Simulation summary

DFT-PBEsol gives the band of the bend of OH bonded to three Y (the higher in wavenumber of 2 such; one mode per cell) at the reacting site before the step O-H* + SiMe3(NMe2) → O-SiMe3* + HNMe2 on hydroxyl-terminated bixbyite Y2O3(111) with 3.1 bridging OH groups per square nanometer (1.9 nm² cell) (remark: such values missed their lab check in r2SCAN+rVV10) a harmonic wavenumber of 581 cm-1. DFT (r2SCAN) predicts that a complex of a native C interstitial and H at an interstitial site in cubic diamond (carbon) (charge 0, Cs symmetry, local vibrational mode: the 6th highest of 7, an asymmetric C-C-C stretch) has a harmonic wavenumber of 1487 cm-1 and a harmonic vibrational wavenumber after ¹²C → ¹³C isotopic substitution of the defect's C of 1460 cm-1. rev-vdW-DF2 predicts that the band of the C-H stretch of CH bonded to two C and Ru (5 modes per cell) at the reacting site after the step O-H* + RuCp2 → O-Ru(C5H5)* + CpH on OH-covered monoclinic HfO2(-111) (2.3 terminal OH nm⁻², 2.3 bridging OH nm⁻²) (1.3 nm² cell) (remark: such values missed their lab check in r2SCAN+rVV10; the product may have lower forms) has a harmonic vibrational frequency (intensity-weighted average) of 3148 cm-1. DFT-PBEsol predicts that the band of the symmetric W-C stretch of C bonded to O, Ru and three W (mixed with the Ru-C stretch of C bonded to O, Ru and three W; one mode per cell) at the reacting site after the step Ru(dmbd)(CO)3 → Ru(dmbd)(CO)2* + CO* (dmbd = 2,3-dimethylbutadiene) on pristine W(110) (1.1 nm² cell) (remark: such values missed their lab check in r2SCAN+rVV10; the product may have lower forms) has a harmonic wavenumber of 606 cm-1. DFT-PBEsol predicts that the band of the Si-O stretch of OH bonded to Si (3 modes per cell) at the reacting site before the step O-H* + SiMe3(NMe2) → O-SiMe3* + HNMe2 on OH-terminated 4H-SiC(0001) (one OH per surface Si atom) (1.0 nm² cell) (remark: an idealized termination) has a harmonic vibrational frequency (intensity-weighted average) of 854 cm-1. RPBE at r²SCAN's lattice gives B on Si's site next to Ti on Hf's site in HfSiO4 (space group I41/amd) (charge -1, C2v symmetry, local vibrational mode: the highest of 4, in a phonon gap) (remark: its lab check passed, but had no case like this) a harmonic wavenumber of 832 cm-1. r²SCAN+rVV10 gives the band of the Hf-O stretch of O bonded to Hf and two La (one mode per cell) at the reacting site after the step HfCl4 → HfCl3* + Cl* on bare h-La2O3(0001) (1.2 nm² cell) (remark: such values missed their lab check in r2SCAN+rVV10; other bonds also changed, which the equation doesn't show; the product may have lower forms) a harmonic wavenumber of 692 cm-1. r²SCAN+rVV10 gives the band of the antisymmetric deformation of CH3 bonded to O (2 modes per cell) at the reacting site after the step O-H* + SiMe3(OMe) → O-SiMe2(OMe)* + CH4 on low-cristobalite SiO2(101) (single-silanol coverage: 4.9 nm⁻²) (1.6 nm² cell) (remark: such values missed their lab check in r2SCAN+rVV10; the product may have lower forms) a harmonic vibrational frequency (intensity-weighted average) of 1490 cm-1 and a harmonic wavenumber with deuterium substituted for hydrogen of 1075 cm-1. HSE06 at r²SCAN's lattice gives Mg on Ga's site next to Si on Ga's site in β-Ga2O3 (space group C2/m) (charge 0, at a 6-fold site of Ga and a 4-fold site of Ga, C1 symmetry, local vibrational mode: the 3rd highest of 4, mainly a stretch of O-Si) (remark: its lab check passed, but had no case like this) a harmonic wavenumber of 868 cm-1. r²SCAN+rVV10 gives the band of the Hf-Cl stretch of Cl bonded to Hf (mixed with the motion of the slab's own bonds; 2 modes per cell) at the reacting site before the step HfCl3* → HfCl2* + Cl* (earlier: HfCl4 dissociates at its bond to Cl) on pristine α-Al2O3(0001) (1.4 nm² cell) (remark: such values missed their lab check in r2SCAN+rVV10; other bonds also changed, which the equation doesn't show; less sure, as it couples to atoms that were held) a harmonic vibrational frequency (intensity-weighted average) of 384 cm-1. rev-vdW-DF2 gives the band of the symmetric C-H stretch of CH3 bonded to Si (3 modes per cell) at the reacting site after the step O-H* + SiMe3(NMe2) → O-SiMe3* + HNMe2 on Si0.5Ge0.5(100), with OH on each dimer's Si and H on its Ge, on alternate sides of the row (1.2 nm² cell) (remark: one random arrangement of the alloy; the product may have lower forms) a harmonic vibrational frequency (intensity-weighted average) of 2922 cm-1. r²SCAN+rVV10 predicts that the band of the antisymmetric N-H stretch of weakly hydrogen-bonded NH2 bonded to Si (4 modes per cell) at the reacting site before the step Ru(chd)(CO)3 → Ru(chd)(CO)2* + CO (chd = 1,3-cyclohexadiene) on β-Si3N4(0001) (NH2: 6.0 nm⁻², NH: 6.0 nm⁻²) (1.5 nm² cell) (remark: such values missed their lab check in r2SCAN+rVV10) has a harmonic vibrational frequency (intensity-weighted average) of 3600 cm-1 and a harmonic wavenumber with deuterium substituted for hydrogen of 2654 cm-1. r²SCAN+rVV10 gives the band of the scissor of NH2 bonded to Mo and N (one mode per cell) at the reacting site after the step N2H4 → NHNH2* + H* (N2H4 dissociates at a bond to H) on half a monolayer of O in threefold-hollow sites on Mo(110), 2×1 (1.1 nm² cell) (remark: such values missed their lab check in r2SCAN+rVV10; the product may have lower forms) a harmonic wavenumber of 1607 cm-1 and a harmonic wavenumber with deuterium substituted for hydrogen of 1184 cm-1. rev-vdW-DF2 gives the band of the O-H stretch of hydrogen-bonded OH bonded to three Mg (the lower in wavenumber of 2 such; one mode per cell) at the reacting site after the step O-H* + Hf(NMe2)4 → O-Hf(NMe2)3* + HNMe2 on hydroxylated MgO(111), bridging OH density 13.1/nm² (0.9 nm² cell) (remark: such values missed their lab check in r2SCAN+rVV10; the product may have lower forms) a harmonic wavenumber of 3304 cm-1. r²SCAN+rVV10 predicts that the band of the wag of H bonded to Ru and Si (the lower in wavenumber of 2 such; one mode per cell) at the reacting site before the step SiH3* → SiH2* + H* (earlier: SiH4 dissociates at its bond to H) on pristine Ru(0001) (1.0 nm² cell) (remark: such values missed their lab check in r2SCAN+rVV10; other bonds also changed, which the equation doesn't show) has a harmonic wavenumber of 352 cm-1. HSE06 at r²SCAN's lattice gives a complex of a substitutional N impurity at the As site and a substitutional O impurity at the As site in gallium arsenide (GaAs) (charge +1, Cs symmetry, local vibrational mode: the highest of 6, mainly a stretch of Ga-N) a harmonic vibrational frequency (64-site supercell, single k-point) of 527 cm-1. hybrid DFT (HSE06) predicts that a complex of a substitutional Al atom and Li at an interstitial site in germanium (Ge) (at the measured lattice, charge 0, C3v symmetry, local vibrational mode: the highest of 4, shared by the defect's Al and Li) has a harmonic vibrational frequency (64-site supercell, single k-point) of 473 cm-1. r²SCAN+rVV10 gives the band of the Mo-O stretch of O bonded to Mo (one mode per cell) at the reacting site before the step MoO2Cl* → MoO2* + Cl* (earlier: MoO2Cl2 dissociates at its bond to Cl) on bare anatase TiO2(101) surface (1.2 nm² cell) (remark: such values missed their lab check in r2SCAN+rVV10) a harmonic wavenumber of 1039 cm-1. DFT (r2SCAN) predicts that a complex of a substitutional C impurity at the S site and a missing S atom in 2H-molybdenum disulfide (2H polytype, at the measured lattice, charge -1, Cs but nearly C3v symmetry, local vibrational mode: the 2nd highest of 3) has a harmonic wavenumber of 720 cm-1 and a harmonic vibrational wavenumber after ¹²C → ¹³C isotopic substitution of the defect's C of 693 cm-1. RPBE at r²SCAN's lattice predicts that a complex of a substitutional Cu impurity at the Zn site and Li at an interstitial site in zinc oxide (ZnO) (charge 0, Cs symmetry, local vibrational mode: the highest of 7, mostly of atoms other than the defect's Li) (remark: its lab check passed, but had no case like this) has a harmonic wavenumber of 651 cm-1. DFT (r2SCAN) gives a complex of a substitutional Si impurity at the In site and a substitutional Zn impurity at the In site in bixbyite indium oxide (charge 0, C1 symmetry, local vibrational mode: the 2nd highest of 4 found about its light atoms, mainly a stretch of O-Si) (remark: its lab check passed, but had no case like this; the structure may be metastable in r2SCAN) a harmonic wavenumber of 770 cm-1, a harmonic LVM frequency ω with ³⁰Si instead of ²⁸Si as the defect Si atom of 765 cm-1 and a harmonic LVM frequency with one ¹⁶O located 1.69 Å from the defect Si replaced by ¹⁸O of 756 cm-1. DFT (r2SCAN) gives Hf on Al's site next to interstitial H in wurtzite AlN (space group P63mc) (charge -1, C1 symmetry, local vibrational mode: the 3rd highest of 3) a harmonic wavenumber of 1284 cm-1 and an ω_harm (defect H → D) of 945 cm-1. r²SCAN+rVV10 gives the band of the up-and-down vibration of H bonded to three Rh (mixed with the in-plane vibration of H bonded to three Rh; 3 modes per cell) at the reacting site before the step SiH3* → SiH2* + H* (earlier: SiH4 dissociates at its bond to H) on pristine Rh(111) (1.0 nm² cell) (remark: such values missed their lab check in r2SCAN+rVV10; two H had left the Si atom beforehand, which the equation doesn't show) a harmonic vibrational frequency (intensity-weighted average) of 1231 cm-1 and a harmonic wavenumber with deuterium substituted for hydrogen of 874 cm-1. r²SCAN+rVV10 predicts that the band of the torsion of OH bonded to Ga (one mode per cell) at the reacting site before the step O-ZrCl3* + H2O → O-ZrCl2(OH)* + HCl (earlier: ZrCl4 binds at O-H and loses Cl as HCl) on a-InGaZnO4 (6.9 OH/nm²) (1.2 nm² cell) (remark: such values missed their lab check in r2SCAN+rVV10; one small patch, and a learned potential made the glass; other bonds also changed, which the equation doesn't show) has a harmonic wavenumber of 567 cm-1 and a harmonic wavenumber with deuterium substituted for hydrogen of 417 cm-1.